Calculated properties

compound  space group  system  theory  remark  result
Si dangling bond (backed by three C) with added SH near the interface of Al2O3 on 4H-SiC(0001)  -  0.9 Å deep in 4H-SiC, interface 1, Si-face (0001) 4H-SiC/Al2O3  HSE06 hybrid DFT  one site in one model; a metastable level; a lower structure may be missing; the passivant also bonds to other atoms; the passivant doesn't stay bonded at the defect; the defect moves or rebonds away from this site; its depth differs with its charge; this method missed its lab check  thermodynamic transition level ε(+2/+1) relative to the 4H-SiC valence band maximum 0.72 eV
HfSiO4  I41/amd  F on O's site next to N on O's site, charge +1, spin 1/2, about Cs symmetry, nucleus: O with 1 Si at 1.62 Å and 2 Hf at 2.12 to 2.27 Å, 2.85 Å from the atom with the most spin, mean of 2 alike  HSE06 hybrid DFT  -  oxygen-17 hyperfine interaction tensor eigenvalue closest to zero 0.39 MHz; oxygen-17 hyperfine interaction tensor eigenvalue with the middle absolute value 0.51 MHz; largest-magnitude principal value of the ¹⁷O hyperfine tensor -6.78 MHz; core-polarization contribution to the ¹⁷O isotropic hyperfine coupling constant 1.71 MHz
N substituting for O near the SiO2/GaN interfaces on both polar faces  -  interface 2, GaN (000-1) (N face)/amorphous SiO2, d = 6.0 Å into the SiO2, site bonded to 2 Si atoms  r2SCAN meta-GGA  one site in one model; a metastable level in HSE06; includes a wider rearrangement of the stack; not converged with the cell's size; the same calculation in HSE06 missed its lab check  defect transition level (+2/+1) above EV of GaN 1.26 eV
wurtzite AlN  P63mc  Li on Al's site next to interstitial H, charge -1, atom: Li with 1 H at 1.76 Å, 4 N at 1.92 to 2.36 Å and 3 Al at 2.56 to 2.57 Å, part of the defect  PBEsol ΔSCF on r²SCAN geometries  such values missed their lab check, which had only other elements  Li 1s binding energy minus that of lithium substituting for aluminum in charge state -2 0.88 eV
clean Si(001)-2×1 at an in-plane strain of +3.0%  -  reaction In (second layer) + Si (top layer) → In (top layer) + Si (second layer) (direct exchange between the top two layers; the two bonded atoms swap places directly, with no adatom or vacancy to help), lateral cell area of 2.51 nm²  transition-state theory on RPBE//r²SCAN+rVV10  not checked against measurements; a bare dimer is flat rather than buckled in some state; its electronic state is in doubt; on this stretched face a flat dimer may be lower  log10[k(400 °C)/s⁻¹] 7.3; log10[k(600 °C)/s⁻¹] 8.7; log10[k(800 °C)/s⁻¹] 9.6; log10[k(1000 °C)/s⁻¹] 10.2
SiO2(101) (α-cristobalite, 4.9 single silanols/nm²)  -  band of the Si-O stretch of OH bonded to Hf and Si (one mode per cell) at the reacting site after the step O-HfBr3* + H → O-HfBr2* + HBr (earlier: HfBr4 binds at O-H and loses Br as HBr), A_cell = 1.6 nm²  DFT (PBEsol)  such values missed their lab check in r2SCAN+rVV10; the product may have lower forms; less sure, as it couples to atoms that were held  band position (harmonic approximation) 783 cm-1
O-site Cl in amorphous In-Zn mixed oxide ([In]:[Zn] = 1:1)  -  site: O, original coordination: 3 In (2.08, 2.12, 2.15 Å), Fermi level: CBM, reference states: ½Cl2 and ½O2  r2SCAN meta-GGA  a learned potential made the glass; not checked against measurements; one site in one model; may include the glass's own relaxation; includes a lasting rearrangement of the glass  energy of formation for charge state +1 0.68 eV
hydroxylated rutile SnO2(110), with 4.7 terminal OH and 4.7 bridging OH per nm²  -  O atom (in C2H8NOSn; bonded to H and Sn) of the adsorbed product of the step (O)2Sn(NMe2)2* + H2O → (O)2Sn(NMe2)(OH)* + HNMe2 (earlier: Sn(NMe2)4 binds at O-H and loses NMe2 as HNMe2, then the grafted group loses NMe2 as HNMe2 to another O-H), coverage 0.78 per nm²  r²SCAN ΔSCF on r²SCAN+rVV10 geometries  not checked against measurements; one NMe2 had taken a further hydrogen beforehand, which the equation doesn't show; the product may have lower forms  O 1s XPS peak shift in binding energy, referenced to O with 2 bonded H neighbours in H2O vapour -2.87 eV; initial-state term of ΔEB(O 1s) relative to O attached to 2 H in H2O gas 0.15 eV; final-state component ΔE_final of the O 1s shift from O bonded to 2 H in H2O gas -3.02 eV
Si0.5Ge0.5(100) with Si–OH and Ge–H on every dimer, alternating sides along the dimer row  -  C atom (in C2H6In; bonded to 3 H and In; one of 2 alike) of the adsorbed product of the step O-H* + InMe3 → O-InMe2* + CH4, θ = 0.82 nm⁻²  HSE06 ΔSCF on r²SCAN+rVV10 geometries  its lab check passed, but had no case like this; one random arrangement of the alloy; the product may have lower forms  EB(C 1s) (adsorbate-free surface E_vac = 0, calibrated to one experimental line) 288.58 eV
Ni(111) with 1.2×10¹⁴ cm⁻² Cl adsorbed on the terrace  -  etch step *NiCl + *Cl → NiCl2(g) (the Ni is an adatom, and takes Cl from the terrace), A = 0.83 nm² per surface cell  r²SCAN+rVV10  -  ΔE_ZPE for the activation barrier -0.02 eV
amorphous In-Ga oxide (In:Ga = 1:1)  -  Ga atom (with a share of the trapped electrons; neighbours O at 1.90, 1.92 and 1.92 Å; nearest metal Ga at 3.08 Å; 1.56 Å from the defect) at an O vacancy with one H 2.6 Å away (charge -1; as H on metal; the missing O was bonded to 2 In and 1 Ga; the metals nearest to the vacant site are Ga at 1.6 Å, In at 1.9 Å, In at 2.0 Å, Ga at 3.6 Å and In at 3.7 Å)  LAK on r²SCAN geometries  such values missed their lab check; a learned potential made the glass; metals trap two of the electrons, and in HSE06 such forms are almost never as stable as charge +1  ⁷¹Ga quadrupolar coupling constant C_Q -14.5 MHz; electric field gradient asymmetry parameter 0.66
diamond cubic silicon  -  iridium on a lattice site, N↑ − N↓ equivalent to 0 μB at q = +1 and 1 μB at q = 0  HISS  such barriers missed their lab check, and real ones can be far lower  Eb (Marcus), electron capture, q = +1 0.45 eV; Marcus barrier for hole capture in charge state 0 0.44 eV
cubic Y2O3  Ia-3  Al on Y's site next to interstitial O, charge 0, C1 symmetry  r2SCAN meta-GGA  -  oxygen–oxygen bond distance in the defect centre 1.487 angstrom; average distance between the defect Al atom and 2 neighboring O atoms 1.859 angstrom; total magnetic moment (spin contribution) 0 μ_B
non-crystalline GeSe2  -  reaction Ge-Se + NH3 → Ge-NH2 + H-Se of one molecule with one Ge-Se bond, arithmetic mean across 3 typical bonds  r²SCAN on r²SCAN+rVV10 geometries  barely checked against measurements; a learned potential made the glass; probably about 0.2 eV too low, to judge by coupled cluster on molecules; a higher saddle may lie on the way; at some sites a higher saddle may lie on the way  TS energy (relative to the isolated molecule and bare glass) 1.43 eV; barrier height from the molecule's lowest-energy configuration adjacent to the bond 1.30 eV
amorphous In2O3 (a-In2O3)  -  O atom (bonded to 4 In; 3.87 Å from the defect) at interstitial H (charge -1; as a hydroxyl; nearest metals In at 2.5 Å, In at 2.6 Å, In at 2.7 Å, In at 2.8 Å and In at 2.9 Å)  LAK on r²SCAN geometries  such values missed their lab check; a learned potential made the glass; it may ionize in a larger cell; metals trap two of the electrons, and in HSE06 such forms are almost never as stable as charge +1; includes a lasting rearrangement of the glass  ¹⁷O quadrupolar coupling constant C_Q 1.90 MHz
hydroxylated monoclinic HfO2(-111), with 2.3 terminal OH, 2.3 bridging OH and 2.3 H2O per nm²  -  C atom (bonded to H and 2 C; one of 3 alike) of intact adsorbed pyridine, coverage 0.76 per nm²  r²SCAN+rVV10  -  d(C–H) 1.08 angstrom; smallest bonded C–C distance 1.38 angstrom; maximum C–C bond length 1.39 angstrom; z − z(top heavy atom of the adsorbate-free surface) 2.6 angstrom
amorphous 2:1:3 indium-gallium-zinc oxide  -  Ga atom (bonded to 5 O; 3.15 Å from the defect) at an O vacancy with two H 3.6 and 3.9 Å away (charge +2; as one H on metal and a hydroxyl; the missing O was bonded to 1 In and 3 Zn; the metals nearest to the vacant site are Zn at 1.7 Å, Zn at 2.2 Å, Zn at 2.2 Å, In at 2.5 Å and Zn at 3.0 Å)  LAK on r²SCAN geometries  such values missed their lab check; a learned potential made the glass  ⁷¹Ga quadrupolar coupling constant C_Q 7.6 MHz
SiH3/CH3-covered δ-Ni2Si(100) (b < a < c, Ni-terminated, 7.6 CH3/nm²)  -  lateral cell area: 1.05 nm²  rev-vdW-DF2  this method missed its lab check on clean surfaces; the search may have missed a lower arrangement of the layer  ΔE_form (ref. SiH4(g) and H2(g)) -0.22 eV; shift in adsorption energy vs. the clean surface (positive if weaker) 1.65 eV
gaseous MoCl2F2  -  -  r²SCAN-D4//ωB97X-D3(BJ)  the singlet is spin-contaminated, so the true gap may be twice this  singlet energy relative to the triplet 43.8 kJ/mol
an O vacancy with added H near the interface of amorphous ZrO2 on amorphous SiO2  -  0.3 Å into the amorphous ZrO2 from interface 1  r2SCAN meta-GGA  one site in one model; a lower structure may be missing; not checked against measurements  binding energy of H relative to a free H atom (positive if bound), Fermi level at midgap of amorphous ZrO2 2.79 eV
4H-silicon carbide  P6_3mc  vanadium incorporated on the silicon sublattice complexed with boron incorporated on the carbon sublattice, global-minimum configuration found for each charge state  DD-r²SCAN  not checked against measurements  lowest eigenvalue of the elastic dipole tensor in charge state 0 (positive for lattice expansion) 2.4 eV; intermediate eigenvalue of the elastic dipole tensor in charge state 0 (positive for lattice expansion) 12.3 eV; maximum eigenvalue of the elastic dipole tensor Pij for q = 0 (positive = expansive) 12.3 eV
pristine Ir(111) slab  -  band of the Ir-H stretch of IrH bonded to 9 Ir and Si (one mode per cell) at the reacting site after the step SiH2Cl* → SiH2* + Cl* (earlier: SiH2Cl2 dissociates at its bond to Cl), A_cell = 1.0 nm²  rev-vdW-DF2  not checked against measurements; one H had left the Si atom beforehand, which the equation doesn't show; the product may have lower forms  surface-normal component of the infrared intensity per cell 0.7 km/mol
Ti45B30N25 (amorphous)  -  liquid-quenched  r²SCAN on PBEsol geometries  some light atoms bonded to each other; a learned potential made the glass  DOS(EF) 0.40 states/(eV atom)
metathesis reaction IrCl3 + AlH(CH3)2 → IrHCl2 + Al(CH3)2Cl in the gas phase  -  -  ωB97X-D3(BJ)  -  Ir–Cl interatomic distance for the bond that reacts in the first reactant 2.18 angstrom; Ir–Cl Mayer bond order in the first reactant (reacting bond) 1.14; Ir Hirshfeld charge (first reactant) 0.28 e; Al–H interatomic distance for the bond undergoing reaction in the second reactant 1.59 angstrom; BO_Mayer(Al–H) of the reacting bond in reactant 2 0.94; Hirshfeld charge on Al in the second reactant 0.55 e
aqueous HO2⁻ etching of the Ti-N bond in TiF3-NHTi(OH)3, the O-O bond of the etchant unbroken (cluster model of oxidised TiN_x surfaces)  -  3 additional explicit waters, etchant concentration 1 mol/L, via initial coordination of the entering group to the metal  PBE0-D3(BJ)/SMD//B3LYP-D4  this method missed its lab check; includes the metal's uptake of water; the metal may hold too few waters; forms with a further bridge, which can be much lower, were left out  IM3 free energy (ΔG) measured from the separate reactants at 25 °C with a new group other than water attached to the metal before bond cleavage -157.2 kJ/mol; ΔG‡ of TS4 (Ti–N bond scission) measured from the separated reactants at 25 °C -126.5 kJ/mol; relative Gibbs energy of the post-reaction complex (25 °C, separated reactants as zero) -199.6 kJ/mol
monoclinic ZrO2  P21/c  vanadium (V, which isn't a vacancy) on Zr's site, charge +2, spin 1/2, about C1 symmetry, nucleus: Zr with 7 O at 2.01 to 2.32 Å, 2.15 Å from the atom with the most spin  DD-PBE0 on HSE06 geometries  hardly checked against measurements for such a metal; a lower, rearranged state exists; the isotropic part is numerically unsure by about 3 MHz; the isotropic part lacks core polarization  isotropic component of the ⁹¹Zr hyperfine tensor 10.9 MHz
Ru(0001), with a quarter layer of O in hcp hollows (2×2)  -  band of the antisymmetric Pt-C stretch of CH3 bonded to Pt (one mode per cell) at the reacting site after the step Pt(MeCp)Me3 → Pt(MeCp)Me2* + Me*, 1.0 nm² cell  rev-vdW-DF2  such values missed their lab check in r2SCAN+rVV10; the product may have lower forms  band position (harmonic approximation) 505 cm-1
HfF4(100) with one added HfF4 unit  -  reaction Hf* + 4 F* + CO(g) → HfF4(CO)(g) at the added Hf atom (originally bonded to 6 F), 1.52 nm² cell  HSE06-D3(BJ)//r²SCAN+rVV10  not checked against measurements  total reaction energy per atom removed 1.38 eV
amorphous InGaZn4O7 capped with amorphous HfO2  -  Hf atom (bonded to 5 O at 1.96 to 2.32 Å and 1 N at 2.31 Å; bonded to the added N; 0.5 Å into the amorphous HfO2 from the interface) at an O vacancy with added N (charge +2; spin moment 1 μB; 0.6 Å into the amorphous HfO2 from the interface) in a stack  r²SCAN ΔSCF on HSE06 geometries  atoms' shifts narrowly missed their lab check; one small model of the interface; the mean of any spin-split line; includes a wider rearrangement of the stack; the frozen core made Hf's shifts 21% too large in test molecules  Hf 4f core-level shift (CLS) referenced to the same atom in the defect-free cell -0.11 eV
ordered Hf0.5Zr0.5O2  Pc  silicon incorporated on the hafnium sublattice complexed with aluminum incorporated on the hafnium sublattice, polar orthorhombic phase, Hf and Zr in alternate (001) planes, charge -1, C1 symmetry, local vibrational mode: the 2nd highest of 3, mainly a stretch of O-Si  RPBE at r²SCAN's lattice  its lab check passed, but had no case like this  harmonic wavenumber ν̃ 865 cm-1
MgO  Fm-3m  B on Mg's site next to Sc on Mg's site, charge -1, spin 1/2, about Cs symmetry, nucleus: O with 1 B at 1.37 Å and 5 Mg at 2.05 to 2.41 Å, 1.37 Å from the atom with the most spin  r²SCAN on HSE06 geometries  -  ¹⁷O quadrupole coupling constant 2.78 MHz; Voronoi spin population of the atom 0.067 electrons
the gas-phase protolysis SnCl4 + HN(CH3)2 → Sn(N(CH3)2)Cl3 + HCl  -  -  CCSD(T)//ωB97X-D3(BJ)  -  enthalpy change from reactants to products at 298 K 52.8 kJ/mol